Compound & Space group & Method & Cell volume per atom [Å³ per atom] \\
\hline
Ti3SnO8 & P2 & GFN1-xTB (tight binding) & 9.0 \\